reaction Al(Me-amd)(CH3)2* → Al(Me-amd)(CH3)* + CH3* on Co(0001), Me-amd: N,N'-dimethylacetamidinate by harmonic transition-state theory on RPBE//rev-vdW-DF2 (remark: an earlier saddle may be higher; only an estimate, as no saddle converged; the reactant is unbound in this method, so this means little) → 200 °C forward rate constant, log10(k/s⁻¹) 2.6, 300 °C forward rate constant, log10(k/s⁻¹) 4.2, 400 °C forward rate constant, log10(k/s⁻¹) 5.3
reaction CH2C* → CH2* + C* on Si-terminated hexagonal MoSi2(10-11) by harmonic transition-state theory on optB88-vdW//rev-vdW-DF2 (remark: the same calculation in rev-vdW-DF2 missed its lab check on barriers; no saddle was found on the path) → 200 °C forward rate constant, log10(k/s⁻¹) -2.5, 300 °C forward rate constant, log10(k/s⁻¹) 0.4, 400 °C forward rate constant, log10(k/s⁻¹) 2.4, log10 of the reverse reaction rate per site in s⁻¹ at unit coverages and 300 °C 0.7
surface step AlF* + H* → Al* + HF* on a NiAl(110) surface terminated by both Al and Ni by harmonic transition-state theory on rev-vdW-DF2 (remark: this method missed its lab check on barriers; no saddle was found on the path) → log10(k_f/s⁻¹) at 200 °C, per site at unit coverages -11.6, log10(k_f/s⁻¹) at 300 °C, per site at unit coverages -6.9, log10(k_f/s⁻¹) at 400 °C, per site at unit coverages -3.6
the reaction CH3N(CH3)CH2CHN(C)CH3* → CH3N(CH2)CH2CHN(C)CH3* + H* on Al/Co-terminated CoAl(110) by harmonic transition-state theory on r2SCAN+rVV10//rev-vdW-DF2 (remark: the same calculation in rev-vdW-DF2 missed its lab check on barriers; the slab's lower magnetic state isn't used) → 200 °C forward rate constant, log10(k/s⁻¹) 8.5, 300 °C forward rate constant, log10(k/s⁻¹) 9.3, 400 °C forward rate constant, log10(k/s⁻¹) 9.9, log10 of the reverse reaction rate per site in s⁻¹ at unit coverages and 300 °C 3.4
elementary step Ru(C2H5)F4* + * → RuF4* + C2H5* on Ru(0001) by harmonic transition-state theory on rev-vdW-DF2 (remark: this method missed its lab check on barriers; the saddle has no imaginary mode on a rigid slab; further bonds break past the saddle) → 200 °C forward rate constant, log10(k/s⁻¹) 9.1, 300 °C forward rate constant, log10(k/s⁻¹) 9.7, 400 °C forward rate constant, log10(k/s⁻¹) 10.2, log10 of the reverse reaction rate per site in s⁻¹ at unit coverages and 300 °C 8.4
surface reaction AlHCl_ads → AlH_ads + Cl_ads on RhAl(110), Al/Rh termination by harmonic transition-state theory on r2SCAN+rVV10//rev-vdW-DF2 (remark: the same calculation in rev-vdW-DF2 missed its lab check on barriers; a bond is so stretched that an adsorbate may be little more than its pieces) → 200 °C forward rate constant, log10(k/s⁻¹) 2.4, 300 °C forward rate constant, log10(k/s⁻¹) 4.2, 400 °C forward rate constant, log10(k/s⁻¹) 5.4
MoOCl4(a) → MoOCl3(a) + Cl(a) on the Mo(110) facet by harmonic transition-state theory on r2SCAN+rVV10//rev-vdW-DF2 (remark: the same calculation in rev-vdW-DF2 missed its lab check on barriers; the saddle has no imaginary mode on a rigid slab; it probably has a faster way to split; the saddle is mainly another motion than the bond's breaking) → 200 °C forward rate constant, log10(k/s⁻¹) 12.3, 300 °C forward rate constant, log10(k/s⁻¹) 12.3, 400 °C forward rate constant, log10(k/s⁻¹) 12.3, log10 of the reverse reaction rate per site in s⁻¹ at unit coverages and 300 °C 3.0, reactive sticking coefficient at 300 °C (log10) 0.0
the reaction Al(C2H5)2(Cp)* → Al(C2H5)2* + (Cp)* on Al/Ir-terminated IrAl(110) by harmonic transition-state theory on r2SCAN+rVV10//rev-vdW-DF2 (remark: the same calculation in rev-vdW-DF2 missed its lab check on barriers) → 200 °C forward rate constant, log10(k/s⁻¹) 4.1, 300 °C forward rate constant, log10(k/s⁻¹) 6.0, 400 °C forward rate constant, log10(k/s⁻¹) 7.4, log10 of the reverse reaction rate per site in s⁻¹ at unit coverages and 300 °C 7.7, reactive sticking coefficient at 300 °C (log10) 0.0